Simulation summary

[r2SCAN] an O vacancy with added F near the interface of amorphous Al2O3 on amorphous SiO2, 2.1 Å into the amorphous Al2O3 from interface 1 (remark: one site in one model; shallow levels aren't counted; includes a wider rearrangement of the stack): q(EF = E_VBM), a-Al2O3 = 1 e, most stable charge state when EF lies at the CBM of a-Al2O3 = -1 e